Simulation summary

MgCd3SeTe3 in Cm, no. 8 by AM05 -> E_form -0.54 eV atom⁻¹